When Hg on Ga's site in InGaZnO4 in P2/m (Ga and Zn ordered in rows, charge 0, spin 1/2, about Cs symmetry, nucleus: Hg with 5 O at 2.09 to 2.21 Å, part of the defect, 2.18 Å from the atom with the most spin) is calculated with PBEsol on HSE06 geometries, the N↑ − N↓ in the atom's Voronoi cell is 0.178 electrons.